NbVSe4 (P-6m2)
functional: TPSS
electronic DOS in a window of about ±0.2 eV centered on the Fermi energy: 0.557 states/eV per atom
spin polarization near E_F: -14.18 %
largest atomic spin magnetic moment: 0.950 Bohr magnetons